| crystal | symmetry | system | theory | ground-state Bader charge of Sr [e] |
|---|---|---|---|---|
| HfZrO4 | Pc, No. 7 | Sr-for-Hf substitution next to a F-for-O substitution, polar orthorhombic phase, Hf and Zr in alternate (001) planes, charge -1, on the O site with 2 Hf at 2.04 to 2.13 Å and 1 Zr at 2.17 Å, atom: Sr with 1 F at 2.26 Å and 7 O at 2.31 to 3.08 Å, part of the defect | r2SCAN | 1.60 |